First-principles data

Compound; System; Method; Remark; Principal ⁶⁹Ga hyperfine value (smallest in size) [MHz]; Principal ⁶⁹Ga hyperfine value (middle in size) [MHz]; Principal ⁶⁹Ga hyperfine value (largest in size) [MHz]
gallium(III) nitride; Ga-site Al next to interstitial N (Al_{Ga}–N_{i}), charge +2, spin 1/2, about C1 symmetry, nucleus: Ga with 4 N at 1.92 to 1.97 Å, 5.36 Å from the atom with the most spin; HSE06; the isotropic part lacks core polarization; 6.64; 6.93; 9.22